Computed values

compound & space group & system & functional & remark & result \\
\hline
Sc$_{6}$Sb$_{2}$As$_{3}$Te & C2/m, No. 12 & neutral $\mathrm{Sc_{i}}$, 36-site supercell & HSE06 & - & density of states within about 0.4 eV of the Fermi level 0.335 states/eV per atom \\
Zr4CN3 & P4/mmm & (110) surface, 4.6 Å film & HSEsol & - & calculated band gap 0.0 eV \\
HgZnS$_{2}$ (010) & Pna2$_{1}$, No. 33 & film 4.0 angstroms in thickness & HISS & - & electron affinity 3.4 eV \\
La$_{2}$Mn$_{3}$RhP$_{4}$ & P$\bar{4}$m2, No. 115 & $\mathrm{Cu_{Mn}}$ (site 3 of 3), 1 out of 9 & WC & doubtful: the cells may be in different spin or electronic states, so their differences needn't come from the stated change & density of states within about 0.4 eV of the Fermi level 0.799 states/eV per atom; net spin moment of the cell 16.8 μB \\
Sc$_{2}$SbBi & P6$_{3}$/mmc, No. 194 & - & optB86b-vdW & - & density of states within about 0.4 eV of the Fermi level 0.294 states/eV per atom \\
BaAg$_{5}$Zn$_{2}$ (010) & Immm, No. 71 & film 11.4 angstroms in thickness & r2SCAN & - & density of states within about 0.2 eV of the Fermi level 0.376 states/eV per atom \\
HfMnPd6 & P63/mmc & - & AM05 & - & density of states within about 0.4 eV of the Fermi level 0.692 states/eV per atom; spin polarisation near the Fermi level 14.86 %; largest spin moment on one atom 3.728 μB \\
PtNiAl$_{3}$ & P3m1, No. 156 & $\mathrm{Co_{Pt}}$, 1 out of 6 & PBEsol & - & density of states within about 0.4 eV of the Fermi level 0.268 states/eV per atom \\
GaBAs$_{2}$ & Fmm2, No. 42 & neutral $\mathrm{Ga_{B}}$ (site 1 of 2), 32-site supercell & HSE06 & - & calculated widest gap near the Fermi level 1.261 eV; calculated gap between filled and empty levels 1.261 eV \\
Zr$_{2}$Ni$_{12}$Si$_{7}$ & P$\bar{3}$, No. 147 & $\mathrm{Ga_{Si}}$ (6-fold site), 1 out of 14 & HSE06 & doubtful: the average over energy may be far from the value at the Fermi level itself, and can even change the other way & density of states within about 0.4 eV of the Fermi level 0.319 states/eV per atom \\
CoPdNi & C2/m & (001) surface, 10.1 Å film & r2SCAN & - & net magnetic moment 1.0 μB per atom \\
TiIrCo$_{4}$ & F$\bar{4}$3m, No. 216 & - & revTPSS & doubtful & density of states within about 0.4 eV of the Fermi level 1.186 states/eV per atom; spin polarisation near the Fermi level -56.32 %; largest spin moment on one atom 1.575 μB \\
In$_{3}$GaTeSe$_{3}$ & Pm, No. 6 & freestanding sheet, number of layers: 2 & HSE06+D3(BJ) & doubtful & electron affinity 3.8 eV \\
HfTiSi & P31m & neutral Si vacancy (next to 6 Hf and 3 Ti), 27-atom cell & HSEsol & - & density of states within about 0.4 eV of the Fermi level 0.444 states/eV per atom \\
Pt$_{2}$B & P6$_{3}$/mmc, No. 194 & $\mathrm{F_{B}}$, 1 out of 8 & HSE06 & - & substitution energy 1.6 eV \\
Ti$_{3}$Sn & - & (110)-oriented slab, ≈10 Å thick, Sn → Si substitution at the outermost Sn sites & PBEsol & - & density of states within about 0.2 eV of the Fermi level 1.252 states/eV per atom; spin polarisation near the Fermi level -2.37 %; largest spin moment on one atom 0.308 μB \\